Computed values

Calculations on Fe4Ni7Ir (space group P-1) with DFT (r2SCAN) yield a μ$_{0M}$ of 1.48 T and a P(E$_{F}$) of -61 %.
Calculations on NaSr$_{2}$CrF$_{8}$ (space group P2$_{1}$/c) with r²SCAN+U yield a μ$_{0M}$ of 0.21 T.
With r²SCAN+rVV10, we obtain for Ba$_{3}$CrU$_{2}$S$_{9}$ (space group P$\bar{3}$m1) a μ$_{0M}$ of 0.18 T and a P(E$_{F}$) of 100 %.
Calculations on ScHf$_{2}$Ge$_{2}$ (space group P4/mbm) with DFT (r2SCAN) yield a μ$_{0M}$ of 0.090 T and a P(E$_{F}$) of 3 %.
With r²SCAN+U, we obtain for RbTl2UBr6 (space group R3) a μ$_{0M}$ of 0.084 T.
Calculations on FeCo$_{2}$Pt$_{8}$ (space group C2/m) with DFT (r2SCAN) yield a μ$_{0M}$ of 0.75 T and a P(E$_{F}$) of -28 %.
With r²SCAN+rVV10, we obtain for CsNiP (space group P-1) a μ$_{0M}$ of 0.032 T and a P(E$_{F}$) of 6 %.
Calculations on C8H12CuN4O6V2 (space group P21/c) with r²SCAN+rVV10 yield a μ$_{0M}$ of 0.035 T.
With DFT (r2SCAN), we obtain for Fe$_{3}$Ni$_{2}$ (space group Pmna) a μ$_{0M}$ of 2.00 T and a P(E$_{F}$) of -57 %. As measured, Fe0.6Ni0.4 (alloy, L1_0, P4/mmm) has a saturation magnetisation of 1.847 T (film).
With DFT (r2SCAN), we obtain for Sc$_{2}$PtSi$_{2}$ (space group C2/m) a μ$_{0M}$ of 0.070 T and a P(E$_{F}$) of 37 %.
Calculations on Ti2FeNi (space group P4/mmm) with DFT (r2SCAN) yield a μ$_{0M}$ of 0.098 T and a P(E$_{F}$) of -10 %.
With DFT (r2SCAN), we obtain for Fe$_{2}$RhPd$_{2}$Pt (space group Pmc2$_{1}$) a μ$_{0M}$ of 1.20 T and a P(E$_{F}$) of -50 %.
Calculations on HfCr$_{3}$Ge$_{2}$ (space group P6$_{3}$/mmc) with DFT (r2SCAN) yield a μ$_{0M}$ of 0.25 T and a P(E$_{F}$) of -99 %.
With DFT (r2SCAN), we obtain for Sr3CaCu (space group P21/m) a μ$_{0M}$ of 0.018 T and a P(E$_{F}$) of 14 %.
With DFT (r2SCAN), we obtain for Co$_{5}$IrGa$_{6}$ (space group Cmmm) a μ$_{0M}$ of 0.020 T and a P(E$_{F}$) of 2 %.
Calculations on Ni$_{9}$InAl$_{2}$ (space group P4/mmm) with DFT (r2SCAN) yield a μ$_{0M}$ of 0.23 T and a P(E$_{F}$) of -63 %.